Task: estimate the rev-vdW-DF2 result for the CHCHCHCHCH* + O* → CHCHCHCHC* + OH* step on the (0001) surface of Ru (remark: this method missed its lab check).
Answer: barrier height from the separately adsorbed reactants 1.39 eV

Task: estimate the rev-vdW-DF2 result for the CH3OH* + Br* → CH3O* + HBr* step on the (111) surface of Mo (remark: this method missed its lab check).
Answer: barrier height from the separately adsorbed reactants 1.51 eV